First-principles data

r²SCANh gives AgInTe2 [I-42d] a theoretical energy gap of 1.07 eV. Experimentally, it has a band gap of 0.96 eV (chalcopyrite). DD-r²SCANH with spin-orbit coupling predicts that GaAl$_2$RhO$_6$ [R$\bar{3}$] has a theoretical energy gap of 5.14 eV. HSE06+D3 gives BeAl$_3$As$_3$I$_2$ [C222$_1$] a theoretical energy gap of 2.51 eV. hybrid DFT (HSE06) predicts that monoclinic ScOF [P2$_1$/c] has a theoretical energy gap of 6.41 eV. DFT (r2SCAN) gives TmCuIn [P$\bar{6}$2m] (remark: 4f levels left out) a theoretical energy gap of 0.00 eV. DFT (r2SCAN) gives Pd$_8$B [Pmmm] a theoretical energy gap of 0.00 eV. hybrid DFT (HSE06) gives Cu3PS4 [P-43m] a theoretical energy gap of 0.80 eV. hybrid DFT (HSE06) gives SnS$_2$ [P4$_2$/nmc] a theoretical energy gap of 2.04 eV. As measured, SnS2 (berndtite, P-3m1) has a band gap of 2.1 eV. hybrid DFT (HSE06) predicts that Li$_3$ErCl$_6$ [P321] (remark: 4f levels left out) has a theoretical energy gap of 6.65 eV. hybrid DFT (HSE06) predicts that PdGaCl$_5$ [Pnna] has a theoretical energy gap of 2.80 eV. hybrid DFT (HSE06) gives AuI [P4$_2$/ncm] a theoretical energy gap of 2.20 eV. DD-RSH-CAM with spin-orbit coupling gives ZnBeS$_2$ [Pmc2$_1$] a theoretical energy gap of 5.11 eV.